DFT results

Compound	Symmetry	Theory	Remark	ω$_{max}$(Γ) [cm⁻¹]
Co$_2$PdAl$_3$	P4/mmm, tetragonal	SevenNet-l3i5 (machine-learned potential)	without LO-TO splitting	341
Mg$_6$SSe$_5$	C2/m, monoclinic	PBEsol	without LO-TO splitting	334
Cs$_2$TeI$_4$	I4/mmm, tetragonal	SevenNet-l3i5 (machine-learned potential)	without LO-TO splitting	114
AuAg$_2$Sn$_4$	C2/m, monoclinic	SevenNet-0 (machine-learned potential)	doubtful: it relaxed to a cell whose proportions differ from the given one's by over 8%; without LO-TO splitting	128
ordered Mg$_{0.5}$Zn$_{0.5}$SiO$_3$	C2/c, monoclinic	rigid-ion Morse (force field)	without LO-TO splitting	1005
SrPdP	I4$_1$md, tetragonal	PBEsol	without LO-TO splitting	314
V$_2$WB$_6$	P6/mmm, hexagonal	PBEsol	without LO-TO splitting	988
TiNb2Ge2	P4/mbm	PET-MAD-S 1.6 (machine-learned potential)	without LO-TO splitting	308
YLuS$_3$	Cmcm, orthorhombic	PBEsol	without LO-TO splitting	351
AcTlSe2	R-3m	PBEsol	without LO-TO splitting	138
MnSn$_4$Te$_5$	I4, tetragonal	PET-OMat-S (machine-learned potential)	not the ground state; without LO-TO splitting	125
PtPd$_2$Ni$_4$	R3m, rhombohedral	MACE-MPA-0 (machine-learned potential)	without LO-TO splitting	265
Bi$_2$S$_2$Se	R$\bar{3}$m, rhombohedral	MACE-MPA-0+D3(BJ) (machine-learned potential)	without LO-TO splitting	260
Sc$_2$AgGa$_2$	C2/m, monoclinic	MACE-MPA-0 (machine-learned potential)	without LO-TO splitting	230
Ga5P4Sb	Cm	SevenNet-0 (machine-learned potential)	without LO-TO splitting	340
CaScCu$_2$Ga$_2$	P$\bar{3}$m1, trigonal	PBEsol	without LO-TO splitting	246
Ta8Co	I4/mmm	PBEsol	without LO-TO splitting	182
Sr$_2$ZnPAs	P2$_1$/m, monoclinic	PBEsol	without LO-TO splitting	364
K2AgCoH6	P-3m1	PET-OMat-S (machine-learned potential)	without LO-TO splitting	1726
TiCuAl	P$\bar{6}$m2, hexagonal	PET-OMat-S (machine-learned potential)	without LO-TO splitting	350
KAuTe$_2$	P4/mbm, tetragonal	PET-OMAD-S (machine-learned potential)	without LO-TO splitting	178
Ru$_5$RhPt$_2$	P3m1, trigonal	PET-OMAD-S (machine-learned potential)	without LO-TO splitting	269
WPt5Zn4	P4/mmm	PET-OMat-S (machine-learned potential)	without LO-TO splitting	205
Y$_3$Ni$_2$Zn	P4/mmm, tetragonal	PET-OMat-S (machine-learned potential)	without LO-TO splitting	174